amorphous SiO2 with 4.1 OH/nm², reaction [C2H5O]* + MoO2Cl2 → Cl* + [C2H5O]MoO2Cl at a full inhibitor layer of ethanol (bound by EtOH + OH* → C2H5O* + H2O; 3.4 per nm²), cell footprint 1.45 nm² / rev-vdW-DF2//r2SCAN+rVV10 (remark: not checked against measurements; an unconfirmed saddle; one patch of a glass that a learned potential made; the slab has a lower form) / transition-state energy (relative to the separated reactants) 0.67 eV / activation barrier (from the adsorbed state) 1.13 eV